DFT results

In1 Pt2 Ti1 (Fm-3m, cubic); GAM; E_form -0.6 eV/atom
Cs2 Te5 (C2/m, monoclinic), constrained to the Rb2Te5 lattice; PET-OMAD-S (machine-learned potential); softest optical mode frequency at q = 0 (negative if unstable) 52.25 cm-1
Br1 Cl2 Cs2 Cu2 I1 (Amm2, orthorhombic); PET-MAD-S 1.6 (machine-learned potential); average volume per atom 32 Å³/atom
Ga1 Mo1 Sb1 (I4mm, tetragonal); DFT (LDA); average volume per atom 17 Å³/atom